First-principles data

rev-vdW-DF2//r2SCAN+rVV10 run on bare cubic TaN(100), distorted, dichlorobis(cyclopentadienyl)hafnium adsorbed, 1.54 nm² cell (remark: not checked against measurements; a structure isn't fully relaxed; its electronic state is in doubt; the ideal slab's distortion is peculiar to this cell) finished: E_ads of the molecule (negative = bound) = -2.21 eV
transition-state theory on optB88-vdW//r2SCAN+rVV10 run on amorphous SiO2 with 4.1 OH per nm², reaction CoCp(CO)2 → Co(C5H5)(CO)* + CO (CoCp(CO)2 = dicarbonyl(cyclopentadienyl)cobalt) at a full inhibitor layer of bis(dimethylamino)dimethylsilane (bound by SiMe2(NMe2)2 + H* → SiC4H12N* + C2H7N; 2.1 per nm²), 1.45 nm² cell, gas at 10 Pa (remark: not checked against measurements; its electronic state is in doubt; one patch of a glass that a learned potential made; the slab has a lower form; with estimated vibrations) finished: log10(net TOF / s⁻¹) at 150 °C, without competing reactions = -17.1, log10(net TOF / s⁻¹) at 250 °C, without competing reactions = -13.9, log10(net TOF / s⁻¹) at 350 °C, without competing reactions = -11.7
transition-state theory on rev-vdW-DF2//r2SCAN+rVV10 run on Cu (111), bare, reaction SiH2(NEt2)2 → C8H21N2Si* + H* (by C-H scission; SiH2(NEt2)2 = bis(diethylamino)silane) at a full inhibitor layer of aniline (bound by aniline → C6H6N* + ½ H2; 5.4 per nm²), supercell area 1.48 nm², p_gas = 10 Pa (remark: not checked against measurements; a surface atom is drawn up, over an unknown barrier; from a constrained structure, not a true saddle; the final products' energy is unknown; with estimated vibrations) finished: log10(net TOF / s⁻¹) at 150 °C, without competing reactions = -27.2, log10(net TOF / s⁻¹) at 250 °C, without competing reactions = -22.5, log10(net TOF / s⁻¹) at 350 °C, without competing reactions = -19.3
transition-state theory on HSE06-D3(BJ)//r2SCAN+rVV10 run on (-111) facet of monoclinic HfO₂ bearing 2.3 terminal and 2.3 bridging hydroxyl (OH) groups per square nanometer, reaction [C6H6N]* + Ru(EtCp)2 → EtCp* + [C6H6N]Ru(EtCp) (Ru(EtCp)2 = bis(ethylcyclopentadienyl)ruthenium) at a full inhibitor layer of aniline (bound by aniline + OH* → C6H6N* + H2O; 4.6 per nm²), less one molecule per cell,, supercell area 1.31 nm², p_gas = 10 Pa (remark: not checked against measurements; from a constrained structure, not a true saddle; the final products' energy is unknown; with estimated vibrations) finished: log10(net TOF / s⁻¹) at 150 °C, without competing reactions = -68.9, log10(net TOF / s⁻¹) at 250 °C, without competing reactions = -56.0, log10(net TOF / s⁻¹) at 350 °C, without competing reactions = -47.2
RPBE//r2SCAN+rVV10 run on Ru (0001), bare, reaction Ir(MeCp)(chd) → Ir(chd)* + MeCp* (Ir(MeCp)(chd) = (1,3-cyclohexadiene)(methylcyclopentadienyl)iridium), lateral cell area: 1.01 nm² (remark: not checked against measurements) finished: reaction energy with the products still adsorbed and the surface annealed, referenced to the separated reactants = -1.02 eV
transition-state theory on optB88-vdW//r2SCAN+rVV10 run on W (110), bare, reaction C3H7O* → C3H7* + O* at a full inhibitor layer of isopropanol (bound by iPrOH → C3H7O* + ½ H2; 4.0 per nm²), lateral cell area: 1.48 nm² (remark: r2SCAN+rVV10 missed its lab check on layers' densities and losses; a higher saddle may lie on the way; an unconfirmed saddle; an upper limit; its electronic state is in doubt; the loss may only thin the layer; the product can fall back, so it assumes a further step that takes 1 s; the products may lie far above their lowest places; with estimated vibrations) finished: log10(net TOF / s⁻¹) at 150 °C, without competing reactions = 5.4, log10(net TOF / s⁻¹) at 250 °C, without competing reactions = 5.8, log10(net TOF / s⁻¹) at 350 °C, without competing reactions = 4.9, log10(net TOF / s⁻¹) at 450 °C, without competing reactions = 4.2
transition-state theory on r2SCAN+rVV10 run on TiN(100) (clean surface), reaction [C4H10O3P]* + Mo(CO)6 → [C4H10O3P]Mo(CO)5* + CO at a full inhibitor layer of butylphosphonic acid (bound by BuPO3H2 → PC4H10O3* + ½ H2; 5.6 per nm²), less one molecule per cell,, supercell area 1.78 nm², p_gas = 10 Pa (remark: not checked against measurements; from a constrained structure, not a true saddle; its electronic state is in doubt; the final products' energy is unknown; with estimated vibrations) finished: log10(net TOF / s⁻¹) at 150 °C, without competing reactions = -40.8, log10(net TOF / s⁻¹) at 250 °C, without competing reactions = -33.4, log10(net TOF / s⁻¹) at 350 °C, without competing reactions = -28.3
r2SCAN+rVV10 run on amorphous MoO3 with 4.1 OH per nm² (a model of molybdenum's native oxide), carrying the product of Ru(dmbd)(CO)3 → Ru(dmbd)(CO)2* + CO, H2 adsorbed, lateral cell area: 1.46 nm² (remark: not checked against measurements; one patch of a glass that a learned potential made; the precursor's own reaction is doubtful) finished: E_ads of the molecule (negative = bound) = -0.14 eV
transition-state theory on r2SCAN+rVV10 run on a-Al₂O₃ (7.2 OH nm⁻²) holding the O-Ru(C₅H₅)* left by the reaction of bis(cyclopentadienyl)ruthenium with O-H*, which releases cyclopentadiene, H2 adsorbed, supercell area 1.11 nm², p_gas = 10 Pa (remark: not checked against measurements; a bond of the adsorbed molecule is much longer than in the gas; one patch of a glass that a learned potential made; the slab has a lower form) finished: log10 of the equilibrium site occupancy (fraction of sites) by the intact molecule at 250 °C, neglecting reactions = -9.3
transition-state theory on r2SCAN+rVV10 run on Mo (110), bare, reaction Mo(CO)6 → Mo(CO)5* + CO* at a full inhibitor layer of butanethiol (bound by BuSH → C4H9S* + ½ H2; 5.9 per nm²), supercell area 1.54 nm², p_gas = 10 Pa (remark: not checked against measurements; a higher saddle may lie on the way; from a constrained structure, not a true saddle; other bonds change too; the inhibitors move aside, over an unknown barrier; the top is only an upper limit; the top may be a constrained point on the way into the layer; with estimated vibrations) finished: log10(net TOF / s⁻¹) at 150 °C, without competing reactions = -17.6, log10(net TOF / s⁻¹) at 250 °C, without competing reactions = -14.7, log10(net TOF / s⁻¹) at 350 °C, without competing reactions = -12.7
HSE06-D3(BJ)//r2SCAN+rVV10 run on Cu2O(100) with 5.6 bridging OH per nm² (a model of copper's native oxide), carrying the product of Ru(C6H6)(chd) → C12H13Ru* + H* (by C-H scission, and then H2O leaves to the gas, taking the surface's OH with it), reaction Ru(chd)(C6H5)* + H2 → RuH(C6H5)(chd·H)*, lateral cell area: 1.43 nm² (remark: not checked against measurements; a barrierless path may exist; a lower path may exist; the precursor's own reaction is doubtful) finished: Ea from the adsorbed state = 1.71 eV, transition-state energy relative to the separated reactants = 1.59 eV
r2SCAN+rVV10 run on Si(100)-(2×1), with one H on each dimer atom, carrying the product of Mo(PhEt)2 → Mo(PhEt)* + PhEt (with further changes of bonds), H2 adsorbed, lateral cell area: 1.18 nm² (remark: the precursor's own reaction is doubtful) finished: adsorption-induced dipole moment per cell, positive if its positive end points away from the surface = 0.00 e Å, zero-point energy correction to the adsorption energy = 0.06 eV, harmonic adsorption entropy at 250 °C and 1 bar = -81 J/(mol K)